{"formula": "(111)-oriented CoSi2 with a bare surface ending in the atomic planes Si, Co, Si", "case": "S atom (in FS; bonded to F, and to Si and Co of the surface) of reacted SF4 (split into FS (on Co and Si) and 3 × F (on Si)), coverage 0.91 per nm²", "xc": "r2SCAN+rVV10", "remark": "other products may be lower", "S–F bond length [Å]": 1.65, "S–Si bond length to the surface [Å]": 2.18, "S–Co bond length to the surface [Å]": 2.18, "height h above the top non-H atom of the adsorbate-free slab [Å]": 1.6}